Task: estimate the rMS-RPBEl result for V<sub>2</sub>NbTaO<sub>6</sub> (R3) (AFM, alternating (0001) planes) (remark: doubtful: it includes the strain energy of another functional's geometry).
Answer: energy relative to the solution obtained from ferromagnetic initial spins 35.56 meV per V atom

Q: What does MS2 give for Ca2VO4 (I-42d) (no spin) (remark: doubtful: it includes the strain energy of another functional's geometry)?
A: The energy relative to the solution obtained from ferromagnetic initial spins is 528.1 meV per V atom.

Q: What does PBEsol+SOC give for VPbO<sub>3</sub> (P2<sub>1</sub>/m) (spin-restricted) (remark: doubtful: it includes the strain energy of another functional's geometry)?
A: The energy relative to the solution obtained from ferromagnetic initial spins is 146.4 meV per V atom.

Task: estimate the SCAN result for V3GaO8 (Cm) (no spin) (remark: doubtful: it includes the strain energy of another functional's geometry).
Answer: energy relative to the solution obtained from ferromagnetic initial spins 171.3 meV per V atom

Q: What does mBEEF give for V2Pt2Se5Te3 (P3m1) (no spin) (remark: doubtful: it includes the strain energy of another functional's geometry)?
A: The energy relative to the solution obtained from ferromagnetic initial spins is 501.5 meV per V atom.

Q: What does HISS give for VTeS (P2/m) (AFM, alternating (001) planes) (remark: doubtful: it includes the strain energy of another functional's geometry)?
A: The energy relative to the solution obtained from ferromagnetic initial spins is 217.5 meV per V atom.

Q: What does r2SCAN meta-GGA give for V<sub>3</sub>Se<sub>2</sub>Te<sub>4</sub> (P3m1) (spin-restricted) (remark: doubtful: it includes the strain energy of another functional's geometry)?
A: The energy relative to the solution obtained from ferromagnetic initial spins is 216.2 meV per V atom.

Q: What does vdW-DF-cx give for VK<sub>2</sub>Br<sub>6</sub> (Fm-3m) (AFM, alternating (111) planes) (remark: doubtful: it includes the strain energy of another functional's geometry)?
A: The energy relative to the solution obtained from ferromagnetic initial spins is 19.74 meV per V atom.

Task: estimate the r2SCAN+D3(BJ) result for VW<sub>3</sub>S<sub>7</sub>Te (P3m1) (spin-restricted) (remark: doubtful: it includes the strain energy of another functional's geometry).
Answer: energy relative to the solution obtained from ferromagnetic initial spins 125.7 meV per V atom

Q: What does HSE06 hybrid DFT give for SnVF5 (Immm) (spins alternating (001) planes) (remark: doubtful: it includes the strain energy of another functional's geometry)?
A: The energy relative to the solution obtained from ferromagnetic initial spins is 0.13 meV per V atom.

Task: estimate the BLYP result for VIn<sub>2</sub>F<sub>6</sub> (C2/m) (AFM, alternating (001) planes) (remark: doubtful: it includes the strain energy of another functional's geometry).
Answer: energy relative to the solution obtained from ferromagnetic initial spins -5.70 meV per V atom

Task: estimate the HSE06+D3(BJ) result for V<sub>4</sub>Se<sub>7</sub>S (P3m1) (spin-restricted) (remark: doubtful: it includes the strain energy of another functional's geometry).
Answer: energy relative to the solution obtained from ferromagnetic initial spins 329.6 meV per V atom